Calculated properties

Calculations on a surface Zr atom (bonded to 6 O, and to F of the adsorbate; 0.9 Å below the adsorbate-free surface's top heavy atom; one of 2 alike) beside intact adsorbed octafluorocyclobutane on bare m-ZrO₂(1̄11) surface (areal coverage of 0.75 per square nanometer) with PBEsol ΔSCF on r2SCAN+rVV10 geometries (remark: its lab check passed, but had no case like this; less sure for a transition metal in a compound) yield a core-level Zr 3d5/2 binding-energy shift (relative to the substrate's own line) of -0.04 eV.